First-principles data

Task: estimate the r2SCAN meta-GGA result for Ta4MnNb5Ni2 in C2/m, #12.
Answer: volume 16.4 Å³ per atom

Task: estimate the SOGGA result for a NdCuGa3(100) slab in I4mm, #107 (4.2 Å slab) (remark: doubtful).
Answer: density of states within about 0.2 eV of the Fermi level 1.813 states/eV per atom

Q: What does DFT (PBEsol) give for NiAu4 in I4/m, #87?
A: The density of states within about 0.2 eV of the Fermi level is 0.469 states/eV per atom.

Q: What does r2SCAN meta-GGA give for the (100) surface of CaVAs2O8 in C2/m (4.0 Å film) (remark: doubtful: it includes the strain energy of another functional's geometry)?
A: The surface energy is 1.57 J/m².

Task: estimate the SevenNet-0 (machine-learned potential) result for AuAgCuIn in P3m1, #156 (remark: without LO-TO splitting).
Answer: top optical phonon 192 cm⁻¹

Q: What does rev-vdW-DF2 give for Al replacing Sn (site 3 of 5) in Sn5Ge9 in Imm2, #44 (site fraction 1/10)?
A: The density of states within about 0.4 eV of the Fermi level is 0.173 states/eV per atom.

Task: estimate the N12 result for P substituting for S (site 1 of 2) in Zn4S2SeTe in Pm (under -2.4% of biaxial strain in the (001) plane ({10-10} on the underlying hexagonal axes), 1 in 8) (remark: doubtful: it includes the strain energy of another functional's geometry).
Answer: substitution energy 1.69 eV

Task: estimate the HISS result for a KScS2(11-20) slab in R-3m, #166 (3.8 Å slab).
Answer: electron affinity 1.97 eV

Task: estimate the r2SCAN meta-GGA result for YScNb2Ge2 in P4mm, #99.
Answer: density of states within about 0.4 eV of the Fermi level 0.747 states/eV per atom

Task: estimate the DFT (PBEsol) result for the (010) surface of NiAgSe3 in C2/m (11.6 Å film).
Answer: work function 5.17 eV

Q: What does r2SCAN meta-GGA give for a Ba2NH(11-20) slab in P-3m1, #164 (5.8 Å slab)?
A: The electron affinity is 1.07 eV.

Q: What does r2SCAN+rVV10 give for a neutral Hf-on-Rh antisite defect in Hf3Rh3Ni2B in P-62m, #189 (cell size N_atoms = 27)?
A: The density of states within about 0.4 eV of the Fermi level is 0.398 states/eV per atom.

Q: What does r2SCAN meta-GGA give for a neutral Sb vacancy (site 2 of 3) in Sb3AsTe3 in C2/m (42-atom cell, from the pure elements) (remark: doubtful: it includes the strain energy of another functional's geometry)?
A: The defect formation energy is 0.51 eV.

Task: estimate the DFT (PBEsol) result for the (001) surface of monoclinic AlNbO4 in C2/m (18.5 Å film).
Answer: ionization potential 6.92 eV

Q: What does OFR2 give for ordered Rb0.5K0.5Au in Amm2, #38?
A: The calculated smallest direct gap is 0.242 eV.

Q: What does r2SCAN+SOC give for the (11-20) surface of Sr4Te3 in R-3m (11.5 Å film) (remark: doubtful: it includes the strain energy of another functional's geometry)?
A: The surface energy is 0.57 J/m².

Task: estimate the r2SCAN meta-GGA result for Pb substituting for Ga in CrGaF4 in C2/c (1 in 6).
Answer: lattice constant a 12.53 Å, lattice constant b 4.916 Å, lattice constant c 5.471 Å, mean distance from the doped site to its 4 nearest neighbours 2.440 Å and change in volume per atom 0.692 %

Q: What does HSE06 hybrid DFT give for Ag2In2STe2Se in C2, #5?
A: The volume is 30.2 Å³ per atom.

Task: estimate the r2SCAN meta-GGA result for the (11-20) surface of WC-type HfS in P-6m2 (8.4 Å film).
Answer: work function 3.61 eV

Q: What does r2SCAN+D3(BJ) give for HfTi2Te2Se4 in C2/c, #15?
A: The volume is 25.0 Å³ per atom.

Q: What does r2SCAN meta-GGA give for C replacing N in ordered Hf0.5Ti0.5N in R-3m, #166 (site fraction 1/14)?
A: The lattice constant a is 3.124 Å, the lattice constant c is 15.15 Å, the mean distance from the doped site to its 6 nearest neighbours is 2.173 Å and the change in volume per atom is 0.513 %.

Q: What does r2SCAN meta-GGA give for Ag replacing Rh in Sc4RhNi2Zn in R-3m, #166 (site fraction 1/4)?
A: The substitution energy is 1.89 eV.

Q: What does r2SCAN meta-GGA give for a neutral At vacancy in Tl3OAt in P63/mmc (30-atom cell) (remark: doubtful)?
A: The net spin moment of the cell is 0.401 μB and the largest spin moment on one atom is 0.007 μB.

Task: estimate the r2SCAN meta-GGA result for the (100) surface of HfFe4Ge6 in I-42m (9.1 Å film) (remark: doubtful).
Answer: largest spin moment on one atom 2.711 μB